First-principles data

Task: estimate the rev-vdW-DF2 result for AlSe (aluminum monoselenide) in C2/m.
Answer: harmonic mean of the directional hole effective masses 0.407 m₀

Task: estimate the PBEsol result for Cd6TeSSe4 in Cm.
Answer: harmonic mean of the directional hole effective masses 0.166 m₀ and ΔH_mix relative to Cd3SSe2 (Cm) and Cd3TeSe2 (Cm) 1.060 meV per atom